DFT results

At the r2SCAN level, Ge2NTi2Y2(001) [I4/mmm, tetragonal] (Y termination above Ge) shows a surface energy per unit area of 0.9 J/m^2. According to r2SCAN, LaO6PdSb(10-10) [P-31c, trigonal] (a half-occupied layer of La2O4 termination above PdSb) has a surface energy per unit area of 1.6 J/m^2. At the r2SCAN level, C5NbTi5(001) [C2/m, monoclinic] (a half-occupied layer of Ti termination above TiC) shows a surface energy per unit area of 2.7 J/m^2. According to r2SCAN, AlN3Zr4(10-10) [P6_3/mmc, hexagonal] (Al (out of AlZr2N2) termination above 2 Zr (out of Zr4N2), 2 N (out of AlZr2N2), AlZr2 (out of AlZr2N2), Zr2N2 (out of Zr4N2), Zr2N2 (out of AlZr2N2) and AlZr2N2) has a surface energy per unit area of 1.8 J/m^2. According to r2SCAN, B2Eu2GeO8(001) [Pbcn, orthorhombic] (B termination above a half-occupied layer of Ge, 2 O and O) has a surface energy per unit area of 1.5 J/m^2. At the r2SCAN level, Ga2PdTm(110) [Cmcm, orthorhombic] (2 Ga termination above Pd) shows a surface energy per unit area of 1.6 J/m^2. According to r2SCAN, BaO6PtTe(11-22) [P312, trigonal] (O termination above 2 O) has a surface energy per unit area of 1.1 J/m^2. At the r2SCAN level, AuCa2(001) [Pnma, orthorhombic] (Ca termination above Au, Ca and Ca) shows a surface energy per unit area of 0.6 J/m^2. According to r2SCAN, the (100) surface of Sr2MnNbO6 [I4/m] (ending in 2 O over Sr2MnNbO2) has a surface energy per unit area of 1.0 J/m^2. According to r2SCAN+U, the (001) surface of LiCrP2O7 [P21] (ending in O over PO and O) has a surface energy per unit area of 1.1 J/m^2. According to r2SCAN, GaNb2Rh2Sb(001) [I-42d, tetragonal] (a half-occupied layer of Rh termination above Nb2GaSb) has a surface energy per unit area of 2.3 J/m^2. At the r2SCAN+rVV10 level, CsErS4Si(010) [P2_12_12_1, orthorhombic] (a half-occupied layer of S termination above S) shows a surface energy per unit area of 0.4 J/m^2. According to r2SCAN+rVV10, Cs2I6Sn double perovskite(331) (CsI3 termination above Sn) has a surface energy per unit area of 0.3 J/m^2. According to r2SCAN, AuCu3-type Sn3Yb(110) (a half-occupied layer of YbSn termination above 2 Sn) has a surface energy per unit area of 0.6 J/m^2. According to r2SCAN, AgAs3O8(110) [C2/m, monoclinic] (a half-occupied layer of AgAs termination above 2 O) has a surface energy per unit area of 0.6 J/m^2. According to r2SCAN, Cl12CoSc7(11-20) [R-3, rhombohedral] (Cl termination above Cl) has a surface energy per unit area of 0.2 J/m^2.